Calculated properties

Ti₂PtNiSi₄ (No. 6), +1% equibiaxial strain in (010)
functional: PET-OMat-S (machine-learned potential)
volume per atom: 15 Å³/atom

Ti₂Ta₂Si₃Ge (No. 25), +2.4% equibiaxial strain in (001)
functional: MACE-MPA-0 (machine-learned potential)
volume per atom: 16 Å³/atom